First-principles data

| crystal | symmetry | case | measured | theory | remark | electron affinity [eV] |
|---|---|---|---|---|---|---|
| Ge₂SSe | - | point defect Al(Ge) (next to 2 S and 1 Se) in a sheet, 25% Al-doped | - | LAK | doubtful | 3.2 |
| InGaAlSb₃ | Cm, No. 8 | (010) facet, 13.3 Å thick | - | PBE+D3 | - | 3.7 |
| Hf₂ZrSeS₅ | - | nanosheet | - | r2SCAN meta-GGA | - | 5.1 |
| In₂AlAs₃ | P3m1, No. 156 | (112̄0) facet, 4.3 Å thick | - | HSE06 hybrid DFT | - | 3.4 |
| GaAlO₃ | - | nanosheet | - | AM05 | doubtful | 6.9 |
| ZrO2 | Pca21 | (100) surface, 10.5 Å film | ZrO2 (phase not stated): electron affinity = 2.4 eV | r2SCAN meta-GGA | - | 3.6 |
| GeSe2 | Fdd2 | (010) surface, 9.8 Å film | - | TPSS | - | 4.5 |
| 2H-carborundum | - | (112̄0) facet, slab thickness 9.2 Å, H-passivated | - | PBE+D3 | - | 2.3 |
| In2SeS | R3m | sheet, 1 layer | - | DFT-LDA | doubtful | 4.6 |
| scheelite lutetium vanadate | - | (001) facet, 5.5 Å thick | - | r2SCAN meta-GGA | - | 4.4 |
| NaBeAs | P63/mmc | (11-20) surface, 5.7 Å film | - | DFT (PBEsol) | - | 3.3 |
| caesium lead bromide | I4/mcm, No. 140 | (100) facet, 12.5 Å thick | - | DFT-LDA | - | 4.1 |